formula	symmetry	system	method	result
ScOBr (scandium oxybromide)	-	Lu incorporated on the Sc sublattice in a sheet, 1 in every 8 substituted	PBEsol	ionization energy 7.2 eV
Zn2Hg2S3Se	No. 8	-	r2SCAN+rVV10	computed widest gap near the Fermi level 0.746 eV; computed gap between filled and empty levels 0.746 eV
niobium trisulfide-I	No. 2	Si incorporated on the S sublattice (site 4 of 6), 1 in every 24 substituted	rVV10	density of states within about 0.4 eV of the Fermi level 0.200 states/eV per atom
AuBa4PTeS	No. 6	-	HSE06	volume 38 Å³/atom